When silicon at the arsenic position in La4SnAsS2 (P2/m) (sublattice concentration 1/4) is calculated with N12, the density of states within about 0.4 eV of the Fermi level is 0.494 states/eV per atom. When ordered CoSeBr0.75Cl0.25 (P1) is calculated with LDA (remark: doubtful: it includes the strain energy of another functional's geometry), the energy of mixing from CoSeBr and CoSeCl in the C2/m structure is 2.694 meV/atom. When the (10-10) surface of Zr3Co2PtAl3 (P-62m) (6.0 Å film) is calculated with HSE03, the density of states within about 0.2 eV of the Fermi level is 0.885 states/eV per atom. We ran HSE on tin at the arsenic position (site 3 of 4) in InAl2As2Sb (P3m1) (sublattice concentration 1/12) and found that its theoretical widest gap near the Fermi level is 0.516 eV and its theoretical gap between filled and empty levels is 0.000 eV. When WMo2SnS8 (P3m1) is calculated with r2SCAN+rVV10, the density of states within about 0.4 eV of the Fermi level is 0.049 states/eV per atom. When Ti2CoNiSi2 (Pmc21) is calculated with r2SCAN+rVV10, the density of states within about 0.4 eV of the Fermi level is 0.666 states/eV per atom. We ran HSE on neutral antisite tin on the zinc sublattice in Zn2SnSi2O8 (C2/m) (supercell of 26 atoms) and found that its theoretical widest gap near the Fermi level is 1.865 eV and its theoretical gap between filled and empty levels is 1.865 eV. When Nb2Ru (I4/mmm) is calculated with OFR2 (remark: doubtful: it includes the strain energy of another functional's geometry), the energy of formation is -0.19 eV per atom. When the (110) surface plane of Ti5Ru3 (P4/mmm) (6.5 Å slab) is calculated with GGA-PBEsol, the density of states within about 0.2 eV of the Fermi level is 0.869 states/eV per atom. When cadmium at the lead position (6-fold site) in tetragonal Pb3O4 (sublattice concentration 1/12) is calculated with r2SCAN+rVV10, the substitution energy is 2.07 eV. When magnesium at the tin position (site 1 of 2) in Au3In4Sn2 (P3m1) (sublattice concentration 1/8) is calculated with GGA-PBEsol, the density of states within about 0.4 eV of the Fermi level is 0.338 states/eV per atom. We ran TM on ordered Mg0.25Cd0.75S0.5Te0.5 (Cm) and found that its volume is 28.6 Å³ per atom.